DFT results

We ran r²SCAN+U on MnFeVO5 (space group Pnma) and found that its modulus of elasticity in shear is 36 GPa and its Young's modulus of elasticity is 96 GPa. When CrTiO4 (space group I4_1/a) is calculated with r²SCAN+U, the modulus of elasticity in shear is 117 GPa and the Young's modulus of elasticity is 303 GPa.